Calculated properties

When ScBN2 in Pmm2 is calculated with rev-vdW-DF2, the hole eff. mass (directional harmonic avg.) is 1.262 m_e.
We ran r2SCAN+rVV10 on tetragonal KLaSn$_{2}$O$_{6}$ in P4/mmm (remark: doubtful) and found that its hole eff. mass (directional harmonic avg.) is 2.018 m_e.